Compound; System; Theory; Remark; Binding energy (positive if bound) relative to interstitial H 4.7 Å into the monoclinic HfO2 (Fermi level at the VBM of monoclinic HfO2) [eV]
oxygen-vacancy–hydrogen complex near the interface of m-HfO2(001) grown on a-SiO2; z = 0.8 Å into m-HfO2, with z = 0 at interface 2; r²SCAN; "one site in one model; the defect moves or rebonds away from this site; the passivant doesn't stay bonded at the defect; includes a wider rearrangement of the stack; its depth differs with its charge; not checked against measurements"; 0.27